Computed values

## GeTiW (Pnma)
r²SCAN results
CIELAB lightness L*: 78
colour parameter a*: 0.00
CIELAB b*: 4
C*: 4

## Ag2In3La3Pd (P-62m)
r²SCAN results
CIELAB lightness L*: 79
colour parameter a*: -1
CIELAB b*: 4
C*: 5

## BaRu2Si2Sr (P4mm)
r2SCAN+rVV10 results
CIELAB lightness L*: 64
colour parameter a*: 2
CIELAB b*: -5
C*: 5

## AlSe8Zr4 (F-43m)
r²SCAN results
CIELAB lightness L*: 64
colour parameter a*: -6
CIELAB b*: -5
C*: 8

## La4AgGeO (Cmcm)
r²SCAN results
CIELAB lightness L*: 73
colour parameter a*: 4
CIELAB b*: 1
C*: 4

## Ag3InMg2 (Cmmm)
r²SCAN results
CIELAB lightness L*: 87
colour parameter a*: -1
CIELAB b*: -5
C*: 5

## AsB5Ni12 (Immm)
r²SCAN results
CIELAB lightness L*: 81
colour parameter a*: -2
CIELAB b*: 5
C*: 6

## AuBaBi2 (Cmcm)
r2SCAN+rVV10 results
CIELAB lightness L*: 72
colour parameter a*: 2
CIELAB b*: 2
C*: 3